Simulation summary

Compound  Symmetry  System  Method  Computed band gap [eV]
TiTaNbCo₉  P4mm, no. 99  +2% equibiaxial strain in (001)  GGA-PBEsol  0.0